Crystal, Space group, System, Functional, DOS within ~0.4 eV of E_F [states/eV per atom]
InPd3Mg4, P4/mmm, "silver on the magnesium site (AgMg), sublattice concentration 1/16", r²SCAN, 0.314
Al3Ni2Ru, P-3m1, "silicon on the aluminum site (SiAl) (next to 6 Ni and 2 Ru), sublattice concentration 1/18", HSE, 0.372
TiCuGe, Pnma, "arsenic on the germanium site (AsGe), dopant: As, 12.5%", MS-PBEl, 0.600
MoPt4, C2/m, "Ni substituting for Pt, 1 in 24", r²SCAN+rVV10, 0.874